Simulation summary

KSeO$_{2}$Br [P2$_{1}$/m] by RS-DDH -> computed smallest valence-to-conduction band gap at the same k-point 2.873 eV